| Crystal | Case | Functional | Result |
|---|---|---|---|
| gaseous TaBr4 | name: tantalum tetrabromide | ωB97M-V//ωB97X-D3(BJ) | Ta 5d share of the orbital emptied by vertical ionization 65 %; Br 4p share of the orbital emptied by vertical ionization 28 %; share of the orbital emptied by vertical ionization that lies outside the free atoms' occupied shells 5 %; root-mean-square radius of the orbital emptied by vertical ionization 1.8 Å |
| gaseous TaH4 | name: tantalum tetrahydride | ωB97M-V//ωB97X-D3(BJ) | Ta 5d share of the orbital emptied by vertical ionization 97 %; root-mean-square radius of the orbital emptied by vertical ionization 1.3 Å |
| gaseous Ta(NtBu)(OH)2 | name: (tert-butylimido)dihydroxotantalum | ωB97M-V//ωB97X-D3(BJ) | Ta 5d share of the orbital emptied by vertical ionization 63 %; Ta 6s share of the orbital emptied by vertical ionization 34 %; root-mean-square radius of the orbital emptied by vertical ionization 1.5 Å |
| gaseous TaEtCl3 | name: trichloro(ethyl)tantalum | ωB97M-V//ωB97X-D3(BJ) | Ta 5d share of the orbital emptied by vertical ionization 73 %; Cl 3p share of the orbital emptied by vertical ionization 17 %; share of the orbital emptied by vertical ionization that lies outside the free atoms' occupied shells 5 %; root-mean-square radius of the orbital emptied by vertical ionization 1.6 Å |